Simulation summary

Task: estimate the r2SCAN-D4/SMD//B3LYP-D4 result for Si–O bond scission in aqueous Si(OSiH$_3$)$_2$F-OSiH$_3$, a molecular model of SiO$_2$, by H2O with the aid of NH$_3$ (3 additional explicit H₂O, etchant at 1 mol L⁻¹, associative reaction path) (remark: this method missed its lab check).
Answer: largest free energy barrier at 25 °C measured from the reactants or any preceding minimum 55.0 kJ mol⁻¹ and common logarithm of the transition-state theory (TST) rate per bond per second in 1 molar etchant at 25 °C 3.2

Task: estimate the r2SCAN-D4/SMD//B3LYP-D4 result for the cleavage of the Si–Si bond in the Si cluster model SiH$_2$(OH)-SiF$_3$ by aqueous F⁻ (3 additional explicit H₂O, etchant at 1 mol L⁻¹, associative reaction path) (remark: this method missed its lab check).
Answer: largest free energy barrier at 25 °C measured from the reactants or any preceding minimum 23.8 kJ mol⁻¹ and common logarithm of the transition-state theory (TST) rate per bond per second in 1 molar etchant at 25 °C 8.6

Task: estimate the ωB97M-V/C-PCM//B3LYP-D4 result for B(OH)$_2$–OB(OH)$_2$ + H$_3$O⁺(aq) (B–O acid hydrolysis, B$_2$O$_3$ cluster model) (3 additional explicit waters, etchant concentration 1 mol/L, associative mechanism, alternative to the lowest-energy path located) (remark: this method missed its lab check; probably too high, as the hydronium must stay beside the bond).
Answer: largest free energy barrier at 25 °C measured from the reactants or any preceding minimum 78.1 kJ mol⁻¹

Task: estimate the r2SCAN-D4/SMD//B3LYP-D4 result for the aqueous cleavage of the Ge-Ge bond of Ge(OH)3-GeH3 (a cluster model of germanium) by HF (3 further explicit waters, etchant at 1 mol/L, associative path) (remark: this method missed its lab check; ωB97M-V's barriers for Ge and SiGe are far above those from measured etch rates).
Answer: largest free energy barrier at 25 °C measured from the reactants or any preceding minimum 145.8 kJ mol⁻¹ and common logarithm of the transition-state theory (TST) rate per bond per second in 1 molar etchant at 25 °C -12.7